DFT results

We ran DFT-PBEsol on In3V2NiSe6 in P-62m (remark: doubtful: the cell and its end members may not have kept one structure) and found that its ΔH$_{mix}$ relative to InVSe$_2$ (P$\bar{6}$m2) and InNiSe$_2$ (P$\bar{6}$m2) is 66.06 meV/atom.